Calculated properties

Within r²SCAN, the Cd_Y defect in rhombohedral YOF (remark: this charge state isn't settled) is found to have a dNN(Cd–F) at q = +2 of 2.20 Å and a Δr(Cd) from the lattice site, q = +2 of 0.52 Å.